DFT results

crystal  space group  theory  result
HfW2N2  Immm  PET-MAD-S 1.6 (machine-learned potential)  atomic volume 12.0 Å^3/atom
NbMoN2  Pmc21  SevenNet-0 (machine-learned potential)  formation energy per atom -0.65 eV/atom